r2SCAN+U gives Na4Co3PaO8 [C2/m] a distance between the nearest cobalt and oxygen atoms of 1.90 Å, a distance between the nearest protactinium and oxygen atoms of 2.17 Å and a distance between the nearest sodium and oxygen atoms of 2.34 Å.

r2SCAN gives Pt3Bi2S2 [I213] a distance between the nearest platinum and sulfur atoms of 2.33 Å and a distance between the nearest platinum and bismuth atoms of 2.78 Å.